compound  case  theory  remark  result
a free-standing (100) film of 6 cation layers cut from antipolar orthorhombic (Pbca) ZrO2  indexed on a 10.1 × 5.3 × 5.1 Å cell, with 3 H2O taken up on each face per 27 Å² cell  one-shot HSE06 on r²SCAN+rVV10 orbitals and geometries  the same calculation in r2SCAN+rVV10 missed its lab check  surface energy per unit area (mean of both faces, relative to the crystal and free H2O at 0 K) -0.31 J/m2; reaction energy per H<sub>2</sub>O taken up by the bare film (negative if exothermic) -1.148 eV
antipolar o-HfO<sub>2</sub> (100) film (Pbca, freestanding, 6 cation layers thick)  indexing cell 10.0 Å × 5.2 Å × 5.0 Å, H<sub>2</sub>O uptake of 2 per 26 Å² per side  PBEsol on r²SCAN+rVV10 geometries  the same calculation in r2SCAN+rVV10 missed its lab check  surface energy per unit area (mean of both faces, relative to the crystal and free H2O at 0 K) -0.15 J/m2; reaction energy per H<sub>2</sub>O taken up by the bare film (negative if exothermic) -1.726 eV
free-standing (112) slab of tetragonal (P42/nmc) Hf<sub>0.5</sub>Zr<sub>0.5</sub>O<sub>2</sub> with 8 cation layers  hkl relative to a 3.6 Å × 3.6 Å × 5.2 Å cell, alternating Hf and Zr cation planes, each surface covered with 3 NH<sub>3</sub> per 37 Å² cell  PBEsol on r²SCAN+rVV10 geometries  not checked against measurements; it may have no barrier to the lower form; only metastable  surface energy per unit area (mean of both faces, relative to the crystal and free NH3 at 0 K) 0.36 J/m2; energy with respect to the bulk monoclinic (P21/c) phase and isolated NH<sub>3</sub> at 0 K 208.9 meV per cation